Calculated properties

Crystal  Symmetry  Case  Theory  Remark  Result
Zn2SnO4 (P4122) with Cl at 1.5×10²¹ cm⁻³ on 3.12% of O sites  -  ordered neutral dopants, site coordinated by 3 Zn + 1 Sn, undoped-host r2SCAN lattice, point symmetry 1, no SOC  TASK on r2SCAN geometries  not checked against measurements  impurity potential seen by electrons 1.69 eV from EC at a crystal momentum transfer of 0.81 Å⁻¹ (rms matrix element × V_cell) 9 eV Å³
HfO2 in the tetragonal P42/nmc phase with 12.5% scandium and 6.25% tungsten substitution on the cation sublattice  -  relaxed lattice parameters and positions (zero stress), one Hf26Sc4W2O64 SQS, no configurational averaging  r²SCAN  the same calculation in r2SCAN+rVV10 missed its lab check; the tetragonal cell is distorted, and is tetragonal only on average  ⟨ε^S⟩, static relative permittivity 36.6; lowest principal clamped static permittivity ε^S 22.7; intermediate principal static dielectric constant at constant strain 40.2; largest principal static dielectric constant at fixed strain 46.8
amorphous In-Ga-Zn-O (In:Ga:Zn = 2:3:1)  -  Ga atom (neighbours O at 1.88, 1.90 and 1.90 Å; H at 1.53 Å; nearest metal Ga at 3.06 Å; 1.53 Å from the defect) at interstitial H (charge -1; as H on metal; nearest metals Ga at 1.5 Å, Ga at 2.4 Å, Ga at 2.8 Å, Ga at 3.1 Å and Ga at 3.3 Å)  HSE06 ΔSCF on r2SCAN geometries  not checked against measurements; a learned potential made the glass; usually not the lowest form at this charge; includes a lasting rearrangement of the glass; without the cell's charged background, about 0.2 eV higher per unit of positive charge  Ga 2p core-level binding energy shift relative to the Ga average in the defect-free film -0.09 eV
substitutionally Si-doped InAlP2 (P-4m2, 3.12% of P sites, 6.8×10²⁰ cm⁻³)  -  ordered-alloy model without spin-orbit coupling, periodic arrangement of neutral dopant atoms, undoped bulk r2SCAN cell dimensions  r²SCAN  not checked against measurements; its carriers are neither clearly free nor bound; the valence band edge is ill-defined  calculated mean in-gap impurity-band position ⟨EIB⟩ − E_VBM (minority spin) 0.30 eV; calculated bottom of the dopant-induced minority-spin band in the bandgap, referenced to the top of the valence band 0.15 eV; calculated top of the spin-down (minority) in-gap impurity band, referenced to the valence band top 0.48 eV; degree of filling of the minority-spin dopant band in the forbidden gap 3 %; proportion of the impurity-induced minority-spin gap states residing on silicon 18 %; projection of the spin-down (minority) in-gap impurity band onto the atoms adjacent to Si 27 %
cubic BP  F-43m  (1 0 0)-oriented surface, 18.1 Å slab, relaxed (1×1) cell, cleaved between planes 1.13 Å apart, P- and B-terminated faces, B atom 2.09 Å below the topmost atom of the B-terminated face  r²SCAN  may depend on the slab's thickness  outward displacement from the ideal bulk position -0.02 Å; in-plane displacement from the bulk position 0.07 Å; partial charge from Bader analysis 0.44 e; minimum B-B distance 1.74 Å
amorphous In-Ga-Zn-O (In:Ga:Zn = 5:1:6)  -  H atom (neighbours Ga at 1.55 Å (which has 3 O); nearest O at 2.59 and 2.76 Å) at an O vacancy holding two H (charge 0; as one H on metal and a hydroxyl; the missing O was bonded to 2 In and 1 Ga; nearest metals Ga at 1.9 Å, In at 2.3 Å, In at 2.5 Å, Zn at 3.2 Å and Zn at 3.8 Å)  HSE06 on r2SCAN geometries  such values missed their lab check, which had only other elements; a learned potential made the glass; it may ionize in a larger cell  ²H NMR quadrupolar coupling parameter C_Q 0.079 MHz; quadrupolar asymmetry parameter ηQ 0.10
Ni(CH2CHCH2)2(g) + 2 SiH3CH3(g) = NiSi2(s) + 3 C2H4(g) + C2H2(g) + 4 H2(g)  -  -  ωB97M-V with measured sublimation enthalpies and rev-vdW-DF2's formation energy of the solid  this method missed its lab check  ΔrH(298 K) 1.38 eV
amorphous MgSiO3 with one added Mo atom  -  midgap Fermi level  DD-PBE0 on r2SCAN geometries  not checked against measurements; a learned potential made the glass; a higher charge may be more stable  equilibrium charge state 3 e